Simulation summary

Within HSE06, SiSn (space group P6₃mc) is found to have a calculated smallest direct gap of 0.939 eV, a shear modulus (Hill average) of 43.03 GPa, a Young's modulus (Hill average) of 105.7 GPa, an elastic constant C11 of 126.9 GPa, an elastic constant C12 of 39.14 GPa and an elastic constant C13 of 28.28 GPa. Within EAM (force field), Cu₆Pt₅Ni₃Co₂ (space group P1) (P1 order with 62% unlike pairs) is found to have an energy relative to the P1 order with 59% unlike pairs of 7.533 meV/atom. Ta6FeSb2 (space group P-62m) was studied in LDA, where its density of states within about 0.2 eV of the Fermi level equals 0.612 states/eV per atom. Cu₄U₂Sb₅ (space group I4/mmm) was studied in PET-OMat-S (machine-learned potential), where its lowest optical phonon at the zone centre (negative if imaginary) equals -40.34 cm⁻¹. Co₂Rh₃V₃ (space group Immm) was studied in N12, where its net moment equals 0.10 μB/atom. Within CHGNet 0.3.0 (machine-learned potential), brookite (TiO₂) (+1.5% biaxial strain in the (001) plane, other dimensions held) is found to have an energy relative to the unstrained cell of 5.632 meV/atom and a mean in-plane stress, positive in tension of 5.509 GPa. Within HSE06+D3(BJ), Ti₂S₃Te (space group P3m1) (at 4 GPa) is found to have a calculated band gap of 0.00 eV. Within PET-OMat-S (machine-learned potential), YRbCl₂Br₂ (space group R3m) is found to have a volume of 33.1 Å³/atom. Within PBE0, BiLi₇O₆ (space group R3) is found to have a calculated smallest direct gap of 4.561 eV. Within r2SCAN, Hg₂Zn₂Cd₂S₃Se₃ (space group P1) (P1 order with 50% unlike pairs) is found to have a density of 5.999 g/cm³, a mean distance to the nearest neighbour of 2.468 Å, a lattice constant a of 8.255 Å, a lattice constant b of 8.328 Å and a lattice constant c of 9.261 Å. Al₃InPAs₃ (space group Pmm2) was studied in HSE06, where its calculated smallest direct gap equals 1.988 eV. Within MACE-MPA-0 (machine-learned potential), RhCuF₆ (space group P3̄1c) is found to have a bulk modulus of 35 GPa.